LiBaGa$_2$AlN$_4$ (I4/m, #87) was studied in r2SCAN+rVV10, where its net magnetic moment μ equals 0.0 μB per atom.